First-principles data

At the vdW-DF3-opt1 level, a sheet of HfPt2S6 [R-3] (3 layers) shows a cleavage energy of 0.31 J/m2. At the SG4 level, a neutral Se-on-S antisite in Y4N2S2Se [C2/m] (27-atom cell, from the pure elements) (remark: doubtful: it includes the strain energy of another functional's geometry) shows a formation energy of 0.26 eV. According to DFT-HSE06, a (100) slab of tetragonal GdCuOSe [P4/nmm, tetragonal] (3.9 Å film) has a largest spin moment on one atom of 6.900 μB. According to DFT-r2SCAN, La2Co2GeSi [P4mm] has a density of states within about 0.4 eV of the Fermi level of 0.669 states/eV per atom, a spin polarisation near the Fermi level of 4.77 % and a largest spin moment on one atom of 0.736 μB.